DFT results

## rubidium niobium chloride RbNbCl6 [R-3], at 8 GPa
DFT-HSE06 results
computed band gap: 2.98 eV

## lanthanum zinc silicide La2ZnSi [Pmc2_1]
DFT-PBEsol results
remark: doubtful
resistivity ρ at 300 K: 172.8 μΩ-cm

## lanthanum aluminum tantalum oxide LaAlTa2O8 [Imm2]
PET-OMat-S (machine-learned potential) results
lowest ω_opt(Γ) (< 0 if imaginary): 33.61 cm-1

## ScSb2Se2S2Br [C2/m], +2% uniaxial strain along [010]
SevenNet-0+D3(BJ) (machine-learned potential) results
lowest ω_opt(Γ) (< 0 if imaginary): 37.95 cm-1

## silver lead indium sulfide AgPbInS3 [Cm]
PET-OMat-S (machine-learned potential) results
remark: without LO-TO splitting
ω_max(Γ): 289 cm-1

## orthorhombic CrB
DFT-r2SCAN results
electronic density of states near the Fermi level (within about 0.2 eV): 0.604 states/eV per atom
average electron speed at the Fermi level: 3.608 10⁵ m/s

## In3PAsN [Imm2]
DFT-HSE06 results
computed band gap: 0.00 eV

## Zn3Pb3Se5Te [P3m1]
r²SCAN+SOC results
atomic volume: 30.7 Å³/atom

## indium aluminum arsenide In3Al2As5 [R3m], at 2 GPa
DFT-HSE06 results
relative volume change: -2.881 %

## magnesium tin selenide MgSnSe2 [R-3m]
GW (G0W0 from r²SCAN) results
computed minimum direct band gap: 1.053 eV

## intermetallic SrZn4 [I4/mmm]
AM05 results
electronic density of states near the Fermi level (within about 0.2 eV): 0.369 states/eV per atom

## cesium rubidium potassium oxide CsRbK2O4 [C2]
DFT-HSE06 results
computed band gap: 3.75 eV